First-principles data

When Sb₂S₃ (space group P2₁/m) is calculated with hybrid DFT (HSE06), the theoretical E_g is 1.5 eV. Experimentally, Sb2S3 (stibnite, Pnma) has a band gap of 1.72 eV. When Dy3AgGeS7 (space group P63) is calculated with DFT (r2SCAN) (remark: 4f levels left out), the theoretical E_g is 2.3 eV. When matlockite-type BiOCl is calculated with hybrid DFT (HSE06), the theoretical E_g is 3.6 eV. In the lab, BiOCl (P4/nmm) shows a band gap of 3.22 eV. When Rb₂Li₄Zn₂Te₇ (space group C2/m) is calculated with r²SCAN+rVV10, the theoretical E_g is 1.1 eV. We ran hybrid DFT (HSE06) on 2H-GaS and found that its theoretical E_g is 2.6 eV. Experiment gives GaS (P63/mmc) a band gap of 2.5 eV. We ran GW (G₀W₀@r²SCAN) on WS₂ (space group R3̄m) (start: r²SCAN) and found that its theoretical E_g is 1.8 eV. As measured, WS2 (2H, P63/mmc) has a band gap of 1.35 eV (single crystal, 300 K, indirect, optical absorption). When InSn₄ (space group Cmmm) is calculated with DFT (r2SCAN), the theoretical E_g is 0.0 eV. When chalcopyrite CdSiP₂ is calculated with evGW0, the theoretical E_g is 2.2 eV. In the lab, CdSiP2 (I-42d) shows a band gap of 2.2 eV (chalcopyrite, 0 K). We ran hybrid DFT (HSE06) on CaPbTi2O6 (space group Pmc21) and found that its theoretical E_g is 3.4 eV. We ran r²SCAN+rVV10 on RbCaBi (space group P4/nmm) and found that its theoretical E_g is 1.4 eV. We ran DFT-PBEsol on NaAl₂B₄ (space group Immm) and found that its theoretical E_g is 0.0 eV. We ran hybrid DFT (HSE06) on K₂NaCl₃ (space group P3̄m1) and found that its theoretical E_g is 6.5 eV.